Formula; Method; Remark; Substitutional ruthenium–rhodium vacancy pair energy relative to the most stable ruthenium state there [eV]
lattice diffusion of Ru in fcc Rh; DFT (PBEsol); "the same calculation in r2SCAN missed its lab check; not relaxed in its magnetic state"; 2.03